According to PBEsol, As4GaIn4Sb (Imm2, orthorhombic) has an excess enthalpy over a mechanical mixture of Imm2 In4GaSb5 and Imm2 In4GaAs5 of 1.865 meV per atom.